Calculated properties

When an O atom (bonded to 2 In and 2 Zn; 2.59 Å from the defect) at interstitial H (charge -1; as a hydroxyl; nearest metals Zn at 2.5 Å, In at 2.5 Å, Zn at 2.5 Å, Zn at 2.6 Å and In at 2.7 Å) in amorphous indium gallium zinc oxide with an atomic ratio of In:Ga:Zn = 2:1:3 is calculated with HSE06 on r²SCAN geometries (remark: such values missed their lab check; a learned potential made the glass; it may ionize in a larger cell; metals trap two of the electrons, and in HSE06 such forms are almost never as stable as charge +1), the quadrupole coupling C_Q of ¹⁷O is -1.68 MHz.
When an O atom (bonded to 2 Ga and 1 Zn at 1.84 to 2.01 Å) (the lower in coupling of 2 such) in amorphous gallium zinc oxide with an atomic Ga:Zn ratio of 1:1 (undefected host, quenched structure no. 8) is calculated with LAK on r²SCAN geometries (remark: such values missed their lab check; a learned potential made the glass; the sign means little, as η is near 1), the quadrupole coupling C_Q of ¹⁷O is -4.85 MHz.
When an O atom (bonded to 2 Ga and 1 Zn; 3.79 Å from the defect) at an O vacancy (charge +2; the missing O was bonded to 1 In, 1 Ga and 1 Zn; nearest metals Ga at 2.4 Å, Zn at 2.6 Å, In at 2.6 Å, Ga at 2.8 Å and Ga at 2.9 Å) in amorphous indium gallium zinc oxide with an atomic ratio of In:Ga:Zn = 1:4:1 is calculated with LAK on r²SCAN geometries (remark: such values missed their lab check; a learned potential made the glass), the quadrupole coupling C_Q of ¹⁷O is 5.78 MHz.
When an O atom (bonded to 3 Ga; 3.79 Å from the defect) at two interstitial H from a split H2 (charge 0; as one H on metal and a hydroxyl; the metals nearest to either H are In at 1.8 Å, Ga at 2.3 Å, In at 2.7 Å, In at 2.7 Å and In at 2.8 Å) in amorphous indium gallium oxide with an atomic In:Ga ratio of 1:1 is calculated with LAK on r²SCAN geometries (remark: such values missed their lab check; a learned potential made the glass), the quadrupole coupling C_Q of ¹⁷O is 5.71 MHz.
We ran LAK on r²SCAN geometries on an O atom (neighbours Ga at 1.88 Å (which has 4 O), In at 2.07 Å (4 O), Zn at 2.09 Å (4 O), Ga at 2.11 Å (5 O); 2.47 Å from the defect) at an O vacancy (charge +2; the missing O was bonded to 2 In, 1 Ga and 1 Zn; nearest metals Ga at 2.1 Å, In at 2.3 Å, Zn at 2.6 Å, In at 3.1 Å and Zn at 3.3 Å) in amorphous In-Ga-Zn oxide (In:Ga:Zn = 1:2:1) (remark: such values missed their lab check; a learned potential made the glass) and found that its quadrupole coupling C_Q of ¹⁷O is 3.22 MHz and its field-gradient asymmetry η is 0.43.
When an O atom (bonded to 1 In, 1 Ga and 1 Zn; 3.39 Å from the defect) at an O vacancy with one H 3.0 Å away (charge -1; as H on metal; the missing O was bonded to 2 Ga and 1 Zn; the metals nearest to the vacant site are Zn at 1.8 Å, In at 2.0 Å, In at 2.5 Å, Ga at 3.3 Å and Ga at 3.5 Å) in amorphous In-Ga-Zn oxide (In:Ga:Zn = 2:3:1) is calculated with r2SCAN (remark: such values missed their lab check; a learned potential made the glass; metals trap two of the electrons, and in HSE06 such forms are almost never as stable as charge +1; includes a lasting rearrangement of the glass), the quadrupole coupling C_Q of ¹⁷O is 5.01 MHz and the field-gradient asymmetry η is 0.29.
We ran r2SCAN on an O atom (bonded to 2 In and 2 Ga; 3.46 Å from the defect) at an O vacancy (charge +2; the missing O was bonded to 4 In; nearest metals In at 2.3 Å, In at 2.3 Å, In at 2.5 Å, In at 2.7 Å and Ga at 3.8 Å) in amorphous In-Ga oxide (In:Ga = 2:1) (remark: such values missed their lab check; a learned potential made the glass) and found that its quadrupole coupling C_Q of ¹⁷O is 3.51 MHz and its field-gradient asymmetry η is 0.63.
When an O atom (bonded to 2 In and 2 Zn; 2.47 Å from the defect) at an O vacancy with one H 2.0 Å away (charge -1; as H on metal; the missing O was bonded to 1 In, 1 Ga and 1 Zn; the metals nearest to the vacant site are Zn at 1.6 Å, Ga at 1.7 Å, In at 2.3 Å, Zn at 3.4 Å and In at 3.4 Å) in amorphous indium gallium zinc oxide with an atomic ratio of In:Ga:Zn = 5:1:6 is calculated with LAK on r²SCAN geometries (remark: such values missed their lab check; a learned potential made the glass; it may ionize in a larger cell; metals trap two of the electrons, and in HSE06 such forms are almost never as stable as charge +1), the quadrupole coupling C_Q of ¹⁷O is 3.81 MHz.